[GGA-PBE] BHS (space group P2₁3, cubic): net spin moment = 0.00 μB per atom
[r2SCAN+rVV10] rubidium germanium bromide (RbGeBr₃) (space group R3m, rhombohedral): crystallographic density Dx = 3.93 g/cm^3, ΔE vs. competing phases = 20 meV per atom, cohesive energy = 3.04 eV atom⁻¹